Calculated properties

POCl3 in Pmn21 (at 1.5 GPa) was studied in B3LYP, where its theoretical smallest direct gap equals 6.780 eV and its median optical transition energy E_med equals 12.38 eV. CrNb6 in C2/m (+1% (010) biaxial strain) was studied in r2SCAN, where its cell volume per atom equals 17.2 Å³ per atom. vanadium disilicide (VSi2) in Pnma was studied in HSE06, where its DOS within ~0.4 eV of EF equals 0.433 states/eV per atom. C12H14N4O2 in P21/c (at a pressure of 6 GPa) was studied in r²SCANh, where its theoretical smallest direct gap equals 4.032 eV. Within r2SCAN, Ba3Ti2O7 in Imm2 is found to have an a of 4.002 Å, a b-axis length of 21.30 Å, a lattice constant c of 4.037 Å, a crystal density of 5.980 g/cc, an average nearest-neighbour interatomic distance of 2.150 Å and a shortest Ba nearest-neighbour distance of 2.742 Å. Within r²SCAN+SOC, VMo3S8 in Pmm2 is found to have a DOS within ~0.4 eV of EF of 0.276 states/eV per atom. NbInS3 in P21/m ((100) in-plane biaxial strain of +1%, no out-of-plane cell relaxation) was studied in r²SCAN-L, where its DOS within ~0.2 eV of EF equals 0.206 states/eV per atom. Within PBEsol+SOC, MnCrGe in P63/mmc is found to have a DOS within ~0.2 eV of EF of 1.316 states/eV per atom, a largest atomic spin magnetic moment of 1.077 Bohr magnetons and a max. abs. orbital moment on a single atom of 0.024 Bohr magnetons. Within HSE06, Bi4Au4Ba in I4/m is found to have a cell volume per atom of 28.6 Å³ per atom. PtCo6Ge4 in P3m1 was studied in SevenNet-0 (machine-learned potential), where its bulk modulus B equals 135 GPa. Zn3P2O8 in P-1 (under uniaxial strain of -1.5% in the [010] direction) was studied in N12, where its theoretical energy band gap equals 3.79 eV. Mg2Al2S2Se3 in P-3m1 was studied in rev-vdW-DF2, where its conduction-band effective mass equals 0.20 m_e. Zn2Hg2MgSe5 in I-4m2 was studied in r2SCAN, where its cell volume per atom equals 26.0 Å³ per atom. Within PBEsol, plutonium(III) fluoride (PuF3) in P63/mmc is found to have a cell volume per atom of 12.8 Å³ per atom. Within SevenNet-0+D3(BJ) (machine-learned potential), AgLa3O6 in P2/m is found to have a cell volume per atom of 15.4 Å³ per atom. Within r2SCAN, Cu3Nb2Ti2 in P3m1 is found to have a crystal density of 7.596 g/cc, an average nearest-neighbour interatomic distance of 2.536 Å, an a of 4.903 Å, a lattice constant c of 4.958 Å and a mean distance between the Nb site and its first-shell neighbors of 2.899 Å. Within r²SCAN+D3(BJ), nevskite (bismuth monoselenide) ([11-20], [0001] shear strain component = +1.5%) is found to have an average nearest-neighbour interatomic distance of 2.918 Å, a shortest Se nearest-neighbour distance of 2.855 Å and a maximum first-shell Se–neighbour separation r_max of 3.102 Å. Within PET-MAD-S 1.6 (machine-learned potential), In5N2PAs2 in R3m is found to have a lowest zone-centre optic mode frequency (negative when imaginary) of 32.43 cm-1. Within PBEsol, Na2TiN2 in P-3m1 is found to have a cell volume per atom of 14.7 Å³ per atom. Mo2PtSe2Te4 in P-6m2 was studied in rev-vdW-DF2, where its cell volume per atom equals 25.1 Å³ per atom. Sn3In5AuPd3 in Cm was studied in HSE06, where its cell volume per atom equals 22.5 Å³ per atom. In3AlSe4 in Cm (P1 configuration, 0% heteroatomic pairs) was studied in rev-vdW-DF2 (remark: doubtful: a label or description may not fit the structure that was computed), where its theoretical energy band gap equals 0.40 eV. Within PBEsol, AlIn2P2As in P3m1 is found to have a conduction-band effective mass of 0.06 m_e. Within MACE-MPA-0 (machine-learned potential), Sn2Ni2NbY in R3m is found to have a ΔEf of -0.49 eV per atom. Within r²SCAN+rVV10, Ru2CoSb in Fm-3m ((111) in-plane biaxial strain of +3%, no out-of-plane cell relaxation) is found to have a net magnetization of 0.61 Bohr magnetons per atom. Within v2-sregTM, Ni4PtCo2Fe in Pmmm is found to have a DOS within ~0.2 eV of EF of 0.767 states/eV per atom, a spin polarization near EF of -59.13 % and a largest atomic spin magnetic moment of 2.818 Bohr magnetons. AuS2Cl in C2221 (under uniaxial strain of +0.5% in the [100] direction) was studied in r²SCAN+D3(BJ) (remark: doubtful), where its conduction-band effective mass equals 0.83 m_e. InMg2N in R-3m was studied in PBEsol, where its ΔEf equals -0.51 eV per atom. Within r2SCAN, Al7Cu2Ni3Co2 in Amm2 is found to have a maximum first-shell Al–neighbour separation r_max of 2.957 Å. Within MS-B86bl, Cu4Se3 in I41/amd (remark: doubtful: it includes the strain energy of another functional's geometry) is found to have a ΔEf of 0.12 eV per atom. Mg4ZnSe5 in R-3m was studied in SevenNet-l3i5 (machine-learned potential), where its C44 equals 17.64 GPa, its Poisson's ratio (Hill) equals 0.379, its polycrystalline longitudinal elastic wave velocity vl equals 4.472 km/s, its speed of sound (shear waves, polycrystal) equals 1.975 km/s and its Debye temperature from elastic constants equals 242.0 K. Pb2Nb3Ti3 in R32 was studied in PET-OMat-S (machine-learned potential), where its bulk modulus B equals 118 GPa.